Computed values

| Formula | Symmetry | Case | Functional | Isomeric shift of iridium referred to Ir metal [mm/s] |
|---|---|---|---|---|
| In3PtIrY3 | P-6 | iridium-193 Mössbauer spectra | r2SCAN | 1.60 |
| NdIrSi3 | I4mm | 193Ir Mössbauer spectrum | r2SCAN | 0.68 |
| In3Ir2Sc3 | P-62m | iridium-193 Mössbauer spectra | r2SCAN | 1.24 |
| Ir2YCaGe4 | Immm | iridium-193 Mössbauer spectra | r2SCAN | 0.27 |
| IrBa3 | Cmmm | iridium-193 Mössbauer spectra | r2SCAN+rVV10 | 3.13 |
| Ga2Ir2Mg | P4/mbm | iridium-193 Mössbauer spectra | r2SCAN | -0.39 |
| Ga2CuIr4Sc | P4/mmm | iridium-193 Mössbauer spectra | r2SCAN | -0.81 |
| La2Ir3Sn | R-3m | 193Ir Mössbauer spectrum | r2SCAN | 0.18 |